{"compound": "Ru replacing Si at the (103)[010] STGB in C11b MoSi2", "system": "Γ = 1/0.99 atoms/nm²", "method": "DFT-PBEsol", "remark": "not checked against measurements; the solute relaxes over 1 Å off that site", "min E_seg vs. substitutional solute in bulk MoSi2 (E_seg < 0: segregation favored) [eV]": -2.06}